DFT results

We ran PET-OMAD-S (machine-learned potential) on Cd3SSe2 [P3m1] and found that its E_f is -0.58 eV/atom.

When Cu3Mn2 [I4/mmm] is calculated with BEEF-vdW (remark: not the ground state), the calculated energy gap is 0.00 eV.

When HgNiCe [P-62m] is calculated with SG4, the density of states N(E) averaged over approximately E_F ± 0.2 eV is 1.645 states/eV per atom.

We ran GGA-PBEsol on MnIr2Si [Fm-3m] and found that its atomic volume is 13.3 Å3/atom.

We ran SevenNet-0+D3(BJ) (machine-learned potential) on ZnBa2O3 [P-3m1] (remark: doubtful: the cell is unstable against strain in DFT) and found that its elastic stiffness c11 is -24.80 GPa, its elastic stiffness c12 is 190.6 GPa, its elastic stiffness c13 is 60.89 GPa, its elastic stiffness c33 is 143.4 GPa and its elastic stiffness c44 is 22.38 GPa.

When HfTiZr4Si4 [P4/m] is calculated with PET-OMat-S (machine-learned potential), the Hill-averaged shear modulus G_H is 84.18 GPa, the VRH Young's modulus is 209.0 GPa, the elastic stiffness c11 is 248.4 GPa, the elastic stiffness c12 is 67.41 GPa, the elastic stiffness c13 is 96.59 GPa and the elastic stiffness c33 is 197.2 GPa.

When Al2MnV [P4/mmm] (+3% biaxial strain in the (001) plane) is calculated with LDA, the density of states N(E) averaged over approximately E_F ± 0.2 eV is 0.671 states/eV per atom, the mean Fermi velocity ⟨v_F⟩ is 3.143 10⁵ m/s, the electron spin polarization in an energy window around E_F is -37.68 %, the highest spin moment of any atom is 1.905 Bohr magnetons, the magnetocrystalline anisotropy K per atom (K > 0 for an easy axis) is 0.081 meV/atom and the MAE density (easy axis if positive) is 1.001 MJ/m³.

When PbLu [I4_1/amd] is calculated with LDA, the density of states N(E) averaged over approximately E_F ± 0.2 eV is 0.356 states/eV per atom and the mean Fermi velocity ⟨v_F⟩ is 5.286 10⁵ m/s.